{"formula": "baddeleyite-type hafnium oxide", "case": "interstitial B atom, overall spin moment 0 μB when the defect charge is +3, 1 μB when it is +2, metastable arrangement when it is +3", "xc": "DD-r²SCAN + one-dimensional multiphonon theory with HSE06 coupling", "remark": "one charge is never the lowest (negative U); from an extrapolated curve; near or past the s-wave limit, so it only shows fast capture; such values missed their lab check badly, and real capture can be far faster", "direct non-radiative multiphonon capture cross-section for electrons at 300 K, defect initially in charge state +3 [cm²]": 2.5e-12}